1. bare Cu(111) surface, reaction Ru(EtCp)2 → Ru(EtCp)* + EtCp* (Ru(EtCp)2 = bis(ethylcyclopentadienyl)ruthenium) at a full inhibitor layer of 1,2-ethanedithiol (bound by ethanedithiol → C2H5S2* + ½ H2; 6.1 per nm²), 1.48 nm² surface unit cell, gas-phase pressure of 10 Pa: transition-state theory on optB88-vdW//r2SCAN+rVV10 (remark: not checked against measurements; a surface atom is drawn up, over an unknown barrier; from a constrained structure, not a true saddle; with estimated vibrations) log10 of the first-order rate constant for reaction of the adsorbed species, in s⁻¹, at 250 °C -10.7